Task: estimate the B2GP-PLYP-D3(BJ)//ωB97X-D3(BJ) result for the gas-phase dissociation Ni(dmamp)2 → Ni(dmamp) + dmamp (dmamp: 1-dimethylamino-2-methyl-2-propoxo) (remark: not checked against measurements; the double hybrid and the other functionals disagree; spin-contaminated; an electronic state is unsure).
Answer: bond dissociation energy at 0 K 5.42 eV

Task: estimate the CCSD(T)//ωB97X-D3(BJ) result for the gas-phase dissociation TiO(OH) → Ti(OH) + O (remark: not checked against measurements; some of this molecule's thresholds have a large triples correction; a ground state's spin is unsure).
Answer: bond dissociation energy at 0 K 7.15 eV

Q: What does CCSD(T)//ωB97X-D3(BJ) give for the gas-phase dissociation OF → O + F (remark: not checked against measurements)?
A: The bond dissociation energy at 0 K is 2.12 eV.

Q: What does ωB97M-V//ωB97X-D3(BJ) give for the reaction CFClBrI(g) → CFClBr(g) + I(g) (remark: not checked against measurements)?
A: The bond dissociation energy at 0 K is 1.82 eV.

Task: estimate the r²SCAN-D4//ωB97X-D3(BJ) result for the gas-phase dissociation VO(OH)2 → V(OH)2 + O (remark: not checked against measurements).
Answer: bond dissociation energy at 0 K 6.47 eV

Task: estimate the B2GP-PLYP-D3(BJ)//ωB97X-D3(BJ) result for the gas-phase dissociation Ni(CO)3(thf) → Ni(CO)2(thf) + CO (thf: tetrahydrofuran) (remark: not checked against measurements).
Answer: bond dissociation energy at 0 K 1.38 eV

Q: What does ωB97M-V//ωB97X-D3(BJ) give for the reaction BBr₃(CO)(g) → BBr₂(CO)(g) + Br(g) (remark: not checked against measurements)?
A: The bond dissociation energy at 0 K is 2.66 eV.

Task: estimate the CCSD(T)//ωB97X-D3(BJ) result for the reaction CF₃OCHF₂(g) → CHF₂OCF₂(g) + F(g) (parent molecule: difluoromethyl trifluoromethyl ether) (remark: not checked against measurements).
Answer: bond dissociation energy at 0 K 5.45 eV

Q: What does r²SCAN-D4//ωB97X-D3(BJ) give for the reaction MoCl₄I(g) → MoCl₃I(g) + Cl(g) (remark: not checked against measurements)?
A: The bond dissociation energy at 0 K is 2.12 eV.

Task: estimate the r²SCAN-D4//ωB97X-D3(BJ) result for the gas-phase dissociation WH2F3 → WH2F2 + F (remark: not checked against measurements; a ground state's spin is unsure).
Answer: bond dissociation energy at 0 K 4.93 eV

Task: estimate the CCSD(T)//ωB97X-D3(BJ) result for the reaction SnF(OH)₃(g) → Sn(OH)₃(g) + F(g) (remark: not checked against measurements).
Answer: bond dissociation energy at 0 K 4.93 eV

Task: estimate the B2GP-PLYP-D3(BJ)//ωB97X-D3(BJ) result for the reaction SOBr₂(g) → SOBr(g) + Br(g) (remark: not checked against measurements).
Answer: bond dissociation energy at 0 K 1.58 eV